{"formula": "AgZn2GaS4", "sg": "I-42m", "xc": "r²SCAN", "enthalpy of formation [eV atom⁻¹]": -0.82}
{"formula": "CaSrSb", "sg": "I4/mmm", "xc": "GGA-PBEsol", "remark": "doubtful: differences from other cells or methods may come from unequal k-meshes, smearings or other settings", "mean coefficient of linear thermal expansion at T = 300 K [10⁻⁶/K]": 21.57, "basal-plane linear expansion coefficient α_⊥ at 300 K [10⁻⁶/K]": 28.00, "CTE ∥ c at 300 K [10⁻⁶/K]": 8.711, "Grüneisen constant γ at 300 K": 1.616}
{"formula": "LiSr2NSe", "sg": "P4/mmm", "xc": "r²SCAN", "electron band mass [m0]": 0.26}
{"formula": "VNO", "sg": "I4_1md", "case": "lattice parameters set to NbNO values", "xc": "rev-vdW-DF2", "calculated energy gap [eV]": 0.48}
{"formula": "Cd2ZnSSe2", "sg": "Imm2", "xc": "r2SCAN+SOC", "enthalpy of formation [eV atom⁻¹]": -0.80}
{"formula": "K3Sc2AlSb3H3", "sg": "R3", "xc": "r²SCAN", "cell volume per atom [Å³ per atom]": 28.2}
{"formula": "Lu2Sc2N2O3", "sg": "Cm", "xc": "OFR2", "remark": "doubtful", "reciprocal of the direction-averaged inverse hole effective mass [m0]": 2.752}
{"formula": "ZrTaFe2", "sg": "P4/mmm", "xc": "GGA-PBEsol", "DOS within ~0.2 eV of E_F [states/eV per atom]": 0.719, "avg. Fermi velocity v_F [10⁵ m/s]": 3.294, "VRH shear modulus G [GPa]": 65.74, "VRH-averaged elastic modulus E [GPa]": 177.7, "elastic stiffness coefficient c11 [GPa]": 317.3, "elastic stiffness coefficient c12 [GPa]": 136.8}
{"formula": "Ti5MoAl2C4", "sg": "P-3m1", "xc": "GGA-PBEsol", "elastic stiffness coefficient c33 [GPa]": 312.3, "elastic stiffness coefficient c44 [GPa]": 138.8, "Poisson's ratio from the Hill-averaged bulk and shear moduli": 0.190, "longitudinal sound velocity v_l (polycrystalline) [km s⁻¹]": 8.576, "transverse elastic wave velocity in the polycrystal [km s⁻¹]": 5.305, "θ_D from elastic constants [K]": 753.0}
{"formula": "Ba2LaTaO6", "sg": "I4/m", "xc": "HSE", "remark": "without LO-TO splitting", "top zone-centre optical mode [cm-1]": 799}
{"formula": "rock-salt BaO", "sg": "Fm-3m", "case": "-0.5% biaxial strain in the (001) plane", "xc": "PET-OMat-S (machine-learned potential)", "cell volume per atom [Å³ per atom]": 21.9}
{"formula": "BaMg2AuZn", "sg": "I4mm", "xc": "MS-B86bl", "remark": "doubtful: it includes the strain energy of another functional's geometry", "enthalpy of formation [eV atom⁻¹]": -0.39}
{"formula": "LaRhGe", "sg": "I41md", "xc": "SCAN+rVV10", "DOS within ~0.2 eV of E_F [states/eV per atom]": 0.519}
{"formula": "MgPt2In", "sg": "I4/mmm", "xc": "r²SCAN", "cell volume per atom [Å³ per atom]": 16.5}
{"formula": "Al6AsPS4", "sg": "C2/m", "xc": "SOGGA11", "DOS within ~0.4 eV of E_F [states/eV per atom]": 0.273}
{"formula": "Hf2ZrCo3Ni3Ga3", "sg": "Imm2", "xc": "AM05", "calculated energy gap [eV]": 0.00}